r2SCAN with half a core hole gives an O atom (neighbours Ga at 1.86 Å (which has 4 O), Ga at 1.92 Å (5 O), Zn at 2.20 Å (5 O), In at 2.22 Å (6 O)) in amorphous InGaZnO4 (defect-free, quenched sample 3, 1 eV broadening, energy scale calibrated to ZnO's measured peak) (remark: not checked against measurements; a learned potential made the glass) a peak cross-section of the O K-edge absorption (1st of 3 peaks) of 1.28 Mb, a peak cross-section of the O K-edge absorption (2nd of 3 peaks) of 1.22 Mb and a peak cross-section of the O K-edge absorption (3rd of 3 peaks) of 0.58 Mb.